Calculated properties

formula; functional; energy change from the start [eV]
HfO2: monoclinic HfO2 with 1 N, 1 Si and 1 H added, and 1 O removed, in charge state +2, structure 892dd3; PBEsol; -0.10
SiO2: α-quartz with 3 C added, structure 04e3ec; PBEsol; -6.20
Si: the Si(001) surface with 2 Cl and 2 H added, structure 08d47f; DFT (r2SCAN); 0.07
configuration 955883 of the q = −1 defect formed in α-Al2O3 by adding 1 carbon, 1 nitrogen and 1 oxygen atoms and removing 2 aluminum; PBEsol; 0.26
GaN: GaN with 4 H added, structure 93a4be; PBEsol; -2.97
SiC: 4H-SiC with 1 Al and 3 C added, and 3 Si removed, structure dd85b5; DFT (r2SCAN); -13.91
ZrO2: monoclinic ZrO2 with 1 C, 1 N and 1 H added, and 1 O removed, structure 9867f0; PBEsol; -2.43